Computed values

wurtzite AlN (space group P63mc), Mn on Al's site, charge 0, spin 2, about C3v symmetry, nucleus: Al with 4 N at 1.86 to 1.90 Å, 3.13 Å from the atom with the most spin, mean of 6 alike; r2SCAN on HSE06 geometries (remark: the isotropic part lacks core polarization); ²⁷Al Fermi contact coupling A_iso 5.04 MHz; axial part b of the aluminum-27 hyperfine interaction (A∥ = A_iso + 2b) 0.67 MHz
sapphire (Al2O3), Au substitutional on Al (Au_Al), charge 0, spin 1, about C3 symmetry, nucleus: Al with 6 O at 1.84 to 1.97 Å, 2.85 Å from the atom with the most spin, mean of 3 alike; r2SCAN on HSE06 geometries (remark: the isotropic part lacks core polarization); ²⁷Al Fermi contact coupling A_iso -4.24 MHz; axial part b of the aluminum-27 hyperfine interaction (A∥ = A_iso + 2b) 0.49 MHz